* monoclinic Zn4Te3Se [Cm, #8]: HSE06 volume per atom 32.6 Å3/atom
* rhombohedral Be3Zn2SeTe4 [R3m, #160]: PET-MAD-S 1.6 (machine-learned potential) volume per atom 23.8 Å3/atom